Simulation summary

Q: What does DFT (r2SCAN) give for triclinic Cs2Hg3Zr2S8 (P-1)?
A: The softest optical mode frequency at q = 0 (negative if unstable) is 13.77 cm^-1, the relative permittivity εr (electronic contribution, averaged over directions) is 4.838 and the directionally averaged long-wavelength refractive index is 2.200.

Task: estimate the rVV10 result for rhombohedral CdAt2 (R-3m).
Answer: softest optical mode frequency at q = 0 (negative if unstable) 35.36 cm^-1